## AgScS2O8 (C2/m, #12)
HSE06 results
computed minimum vertical gap between the valence and conduction bands: 5.25 eV
computed band-gap energy (incl. SOC): 5.21 eV

## TmEr2Na3O6 (C2/m, #12)
HSE06 results
remark: 4f levels left out
computed minimum vertical gap between the valence and conduction bands: 5.89 eV